Q: What does DD-r2SCAN give for a gold substitutional adjacent to the hydrogen interstitial in silicon (charge-state-specific ground-state geometry) (remark: the spin is unsure)?
A: The P<sub>min</sub> (q = 0), lowest principal value of the elastic dipole tensor P<sub>ij</sub> (P > 0 for expansion) is 0.6 eV, the intermediate eigenvalue of the elastic dipole tensor in charge state 0 (positive for lattice expansion) is 1.7 eV and the maximum eigenvalue of the elastic dipole tensor P<sub>ij</sub> for q = 0 (positive = expansive) is 9.4 eV.

Q: What does DFT-HSE06 give for a carbon substitutional on aluminum adjacent to a carbon substitutional on oxygen in alpha-alumina (charge-state-specific ground-state geometry) (remark: the supercell may bias an open shell's anisotropy; not checked against measurements)?
A: The P<sub>min</sub> (q = 0), lowest principal value of the elastic dipole tensor P<sub>ij</sub> (P > 0 for expansion) is -2.0 eV, the intermediate eigenvalue of the elastic dipole tensor in charge state 0 (positive for lattice expansion) is 2.1 eV and the maximum eigenvalue of the elastic dipole tensor P<sub>ij</sub> for q = 0 (positive = expansive) is 13.7 eV.